crystal  symmetry  method  result
tetragonal Sr3Sn2O5S2  I4/mmm  r2SCAN+rVV10  density-of-states mass of the electrons 0.27 mₑ; density-of-states mass of the holes 3.70 mₑ; electrons' least distance to the next band, among the states near their edge 1.95 eV; electron mass in the lightest direction 0.22 mₑ; electron mass in the heaviest direction 0.31 mₑ; distance from the electrons' edge to the other spin's 0.00 eV
cubic BiAsO3  P213  a calculation of effective masses (r2SCAN on HSE06's structure, without spin-orbit coupling)  density-of-states mass of the electrons 4.80 mₑ; density-of-states mass of the holes 14.60 mₑ; mean hole mass 6.84 mₑ; electrons' least distance to the next band, among the states near their edge 0.00 eV; electron mass in the lightest direction 2.04 mₑ; electron mass in the heaviest direction 2.04 mₑ